First-principles data

When the (010) surface of SrAu2Sn2 [P21/m] (6.9 Å film) is calculated with r²SCAN, the γ_surf is 0.72 J m-2.
We ran HISS on the (010) surface of Cs2Cd2SPo2 [C2/m] (7.1 Å film) and found that its calculated min. direct gap is 2.333 eV.